Computed values

A platinum atom occupying a cobalt lattice site (Pt_Co) in ZrCo4Pd (No. 216) (1 of 16 replaced) was studied in HSE, where its density of states within about 0.4 eV of the Fermi energy equals 0.359 states/eV per atom, its spin polarization near the Fermi level equals 7.01 %, its net μ_spin per cell equals 27.07 μ_B and its largest local magnetic moment (spin contribution) equals 2.169 μ_B.
Within v2-sregTM, a neutral scandium vacancy (V_Sc) (next to 1 C and 2 N) in Sc4CN (No. 10) (supercell of 24 atoms) is found to have a density of states within about 0.4 eV of the Fermi energy of 0.741 states/eV per atom.
A neutral potassium vacancy (V_K) (6-fold site) in K3Mn2O8 (No. 166) (supercell of 26 atoms) was studied in LDA, where its density of states within about 0.4 eV of the Fermi energy equals 0.434 states/eV per atom, its spin polarization near the Fermi level equals 23.76 %, its net μ_spin per cell equals 0.952 μ_B and its largest local magnetic moment (spin contribution) equals 0.322 μ_B.
Within GGA-PBEsol, Sc2IrAl (P4/mmm) is found to have a volume of 17.5 Å^3/atom.
CoCu2Al(010) (No. 12) (4.0 Å thick film) was studied in HSE, where its calculated band gap E_g equals 0.00 eV.
Within r²SCAN, ZrMoN (P4/nmm) is found to have an E_f of -1.28 eV/atom.
A neutral lead vacancy (V_Pb) (site 1 of 2) in MgPb3S4 (No. 166) (pure-element reservoirs, 32-atom supercell) was studied in LDA (remark: doubtful: it includes the strain energy of another functional's geometry), where its energy of formation equals 2.50 eV.
MnFe3(110) (No. 123) (5.9 Å thick film) was studied in MEAM (force field), where its γ_surf equals 2.09 J m-2.
Within PET-MAD-S 1.6 (machine-learned potential), BaAg2AlSe4(001) (No. 23) (12.0 Å thick film) (remark: doubtful) is found to have a γ_surf of 0.38 J m-2.
Pd substituting for Pt in Ba6PtNi (P-31c) (1 in 4) was studied in r²SCAN, where its density of states within about 0.4 eV of the Fermi energy equals 0.839 states/eV per atom.
TlSe-type KInS2(101) (No. 140) (12.6 Å thick film) was studied in r2SCAN+SOC, where its calculated direct gap E_g,dir equals 2.676 eV.
Within MACE-MPA-0 (machine-learned potential), HfZr2N(010) (No. 71) (10.9 Å thick film) is found to have a γ_surf of 1.73 J m-2.
MgGa(11-20) (No. 187) (7.9 Å thick film) was studied in GGA-PBEsol, where its density of states within about 0.2 eV of the Fermi energy equals 0.424 states/eV per atom.
Sc5Sb4Se (I4/m) was studied in r²SCAN, where its E_f equals -1.27 eV/atom.
Hf3S2Se3Te (Cm) was studied in HSE06+D3, where its calculated band gap E_g equals 0.66 eV.
A neutral calcium-on-barium antisite (Ca_Ba) in Ba2CaAu3Sn4 (No. 115) (pure-element reservoirs, 30-atom supercell) was studied in GGA-PBEsol, where its energy of formation equals 0.64 eV.
A chlorine atom occupying a selenium lattice site (Cl_Se) (next to 3 Cr and 1 Cu) in CuInCr4Se8 (No. 119) (1 of 16 replaced) was studied in GGA-PBEsol, where its lattice parameter along the a axis equals 7.445 Å, its c equals 10.53 Å, its mean distance between the dopant and its 4 nearest neighbours equals 2.607 Å and its per-atom volume change ΔV/V_0 equals 0.773 %.
An aluminum atom occupying a vanadium lattice site (Al_V) (4-fold site) in Sc2VO5 (No. 82) (1 of 5 replaced) was studied in GGA-PBEsol, where its density of states within about 0.4 eV of the Fermi energy equals 0.221 states/eV per atom, its spin polarization near the Fermi level equals 95.41 %, its net μ_spin per cell equals 3 μ_B and its largest local magnetic moment (spin contribution) equals 0.598 μ_B.
Within PET-OMAD-S (machine-learned potential), CaAuBiSe3 (P21/m) is found to have a modulus of rigidity (Hill average) of 18.96 GPa, a Young's modulus (Voigt–Reuss–Hill average) of 49.95 GPa, a VRH Poisson's ratio of 0.317, a polycrystalline longitudinal sound velocity of 3.035 km s⁻¹, a transverse sound velocity v_t of the polycrystalline aggregate of 1.571 km s⁻¹ and a Debye characteristic temperature from elastic data of 180.0 K.
A neutral Mg-on-Na antisite (site 3 of 4) in Na4MgSi2Se6 (C2) (26-atom cell, from the pure elements) was studied in HSE (remark: doubtful: it includes the strain energy of another functional's geometry), where its energy of formation equals 1.98 eV.
Within HSE12, Eu2CN2Cl2(100) (No. 12) (14.2 Å thick film) is found to have a magnetic moment per atom of 2.00 μ_B/atom.
An indium atom occupying a germanium lattice site (In_Ge) in Ca5GaGe2 (No. 140) (1 of 8 replaced) was studied in HSE12s, where its density of states within about 0.4 eV of the Fermi energy equals 0.528 states/eV per atom.
A neutral germanium-on-zinc antisite (Ge_Zn) in Rh2ZnGe (No. 225) (supercell of 32 atoms) was studied in HSE, where its density of states within about 0.4 eV of the Fermi energy equals 0.404 states/eV per atom.
Within HSE, Pb2Sn2S3Te(100) (No. 2) (6.9 Å thick film) (remark: doubtful: the cells may differ in a second way, such as a distortion that only some of them made, so their differences needn't come from the stated change) is found to have a calculated band gap E_g of 0.27 eV.
A sodium atom occupying a calcium lattice site (Na_Ca) in CaAgRhH6 (No. 216) (1 of 8 replaced) was studied in mBEEF (remark: doubtful: the moment doesn't fit the electron count, so bands are partly filled on this k-mesh), where its calculated max. energy gap near E_F equals 2.833 eV and its calculated occupied-unoccupied gap equals 0.000 eV.
Cs3RbK2Sb2 (No. 156) was studied in GGA-PBEsol, where its elastic tensor component C33 equals 22.02 GPa, its elastic tensor component C44 equals 4.97 GPa, its VRH Poisson's ratio equals 0.267, its polycrystalline longitudinal sound velocity equals 2.358 km s⁻¹, its transverse sound velocity v_t of the polycrystalline aggregate equals 1.329 km s⁻¹ and its Debye characteristic temperature from elastic data equals 121.3 K.
Within MS-B86bl, a lead atom occupying an indium lattice site (Pb_In) in InAl5N5As (No. 156) (1 of 4 replaced) is found to have a substitution energy E_sub of 1.14 eV.
KHg2AlS4(010) (No. 23) (11.2 Å thick film) was studied in r²SCAN, where its γ_surf equals 0.19 J m-2.
Within r²SCAN, a chlorine atom occupying a phosphorus lattice site (Cl_P) (site 3 of 8) in TaNbMo2P4 (No. 156) (4.17% Cl doping) is found to have a density of states within about 0.4 eV of the Fermi energy of 0.445 states/eV per atom.
Within r2SCAN+D3(BJ), an isolated sheet of LiYI4 (No. 10) (2 monolayers) is found to have a cleaving energy of 0.18 J m-2.
Within HSE, LaScP(100) (No. 139) (6.3 Å thick film) is found to have a workfunction of 2.96 eV.
The (100) surface of CaInO2Cl (C2/m) (16.2 Å film) was studied in MACE-MPA-0+D3(BJ) (machine-learned potential), where its γ_surf equals 0.85 J m-2.